| crystal | case | functional | remark | adsorption energy (negative if bound) [eV] |
|---|---|---|---|---|
| NH3 adsorbed on α-quartz SiO2(0001) with 9.7 F per nm² | coverage 0.70 per nm², intact | RPA@PBEsol//r2SCAN+rVV10 | not checked against measurements | -0.50 |